{"formula": "fluorinated (0001)-oriented alpha-phase Al2O3, fluorine areal density 10.2×10¹⁴ cm⁻²", "case": "reaction Al(CH3)* + F* + CH4(g) → Al(CH3)2* + HF(g) at a top Al atom (originally bonded to 3 F and 3 O), 1.37 nm² cell of a rebuilt version of the surface", "xc": "r²SCAN+rVV10", "remark": "not checked against measurements; a state may be metastable; the starting site has a lower form; the surface has many rebuilt forms, and lower ones may exist", "reaction energy of ligand uptake [eV]": 3.20}
{"formula": "α-AlF3(01-12) with one extra AlF3 formula unit", "case": "reaction AlBr2* + F* + HBr(g) → AlBr3* + HF(g) at the added Al atom (originally bonded to 5 F), cell area 1.92 nm²", "xc": "RPBE//r²SCAN+rVV10", "remark": "not checked against measurements; a state may be metastable", "reaction energy of ligand uptake [eV]": 0.56}
{"formula": "chlorinated monoclinic HfO2(-111), with 9.2 Cl per nm²", "case": "reaction Hf* + Cl* + CH3SH(g) → Hf(SCH3)* + HCl(g) at a top Hf atom (originally bonded to 4 O and 3 Cl), 1.31 nm² cell", "xc": "ωB97M-V//r²SCAN+rVV10", "remark": "not checked against measurements; includes the strain of a crowded layer; may include a rearrangement of the surface", "reaction energy of ligand uptake [eV]": 0.22}
{"formula": "HfF4(100) surface with one added formula unit of HfF4", "case": "reaction Hf* + F* + H(Me2amd)(g) → Hf(Me2amd)* + HF(g) (Me2amd = N,N'-dimethylacetamidinate) at the added Hf atom (originally bonded to 6 F), cell area 1.52 nm²", "xc": "r²SCAN+rVV10", "remark": "not checked against measurements", "reaction energy of ligand uptake [eV]": -0.61}
{"formula": "β-ZrF4(100)", "case": "reaction Zr(HCOO)3* + F* + HCOOH(g) → Zr(HCOO)4* + HF(g) at a top Zr atom (originally bonded to 6 F), 1.54 nm² cell", "xc": "RPBE//r²SCAN+rVV10", "remark": "not checked against measurements; a state may be metastable", "reaction energy of ligand uptake [eV]": 1.33}
{"formula": "fluorinated β-Ga2O3 (010) surface with an F coverage of 11.6 nm⁻²", "case": "reaction Ga* + F* + iPrOH(g) → Ga(OiPr)* + HF(g) at a top Ga atom (originally bonded to 3 F and 2 O), cell area 1.37 nm²", "xc": "RPBE//r²SCAN+rVV10", "remark": "not checked against measurements; the surface is metastable, as it has a lower form", "reaction energy of ligand uptake [eV]": 0.10}
{"formula": "β-ZrF4(-111)", "case": "reaction Zr(hfac)3* + F* + Hhfac(g) → Zr(hfac)4* + HF(g) at a top Zr atom (originally bonded to 6 F), 1.80 nm² cell", "xc": "rev-vdW-DF2//r²SCAN+rVV10", "remark": "not checked against measurements; a state may be metastable; crowded by its periodic images", "reaction energy of ligand uptake [eV]": 0.71}
{"formula": "amorphous form of AlOF", "case": "reaction AlH* + F* + H2(g) → AlH2* + HF(g) at a top Al atom (originally bonded to 4 F and 2 O), 1.39 nm² cell of a rebuilt version of the surface", "xc": "HSE06-D3(BJ)//r²SCAN+rVV10", "remark": "not checked against measurements; a state may be metastable; one site of one small amorphous model", "reaction energy of ligand uptake [eV]": 1.98}